Simulation summary

Formula; Space group; System; Functional; Remark; Result
K₄PCl; R3̄m; -; DFT (LDA); doubtful: it relaxed to a cell whose proportions differ from the given one's by over 8%; "DOS near E_F (about ±0.2 eV) 0.078 states/eV per atom; Hill-averaged shear modulus G_H 7.26 GPa; Hill Young's modulus E_H 18.88 GPa; elastic constant C11 34.21 GPa; elastic constant C12 14.31 GPa; elastic constant C13 12.19 GPa"
KAs₂; Fd3̄m; -; DFT (r2SCAN); doubtful; DOS near E_F (about ±0.2 eV) 0.752 states/eV per atom
PbNi₂Co₂Ge; P3m1; under 10 GPa; DFT-PBE; -; DOS near E_F (about ±0.2 eV) 0.812 states/eV per atom
YPd3Ge; P4mm; +3% biaxial strain in the (001) plane; DFT (r2SCAN); -; "DOS near E_F (about ±0.2 eV) 0.541 states/eV per atom; total energy per atom referenced to zero strain 10.33 meV/atom; average in-plane normal stress (+ tensile, − compressive) 2.826 GPa"